Calculated properties

| Crystal | Symmetry | System | Functional | Work function Φ [eV] |
|---|---|---|---|---|
| ScZr4N4 | C2/m | (201) surface | r²SCAN | 3.10 |
| Rh2In5 | C2/m | (11-2) surface | r2SCAN+rVV10 | 4.18 |